stannite-type Cu$_2$HgGeS$_4$ was studied in DFT-r2SCAN, where its lowest antisite pair formation energy equals 0.34 eV.

Zr4ZnGa10Al [Pmm2] was studied in r²SCAN+rVV10, where its mass density equals 7.13 g/cm³, its formation energy with respect to competing phases equals 19 meV per atom, its cohesive energy equals 4.26 eV/atom and its electronic density of states at the Fermi level N(E$_F$) equals 0.22 per eV per atom.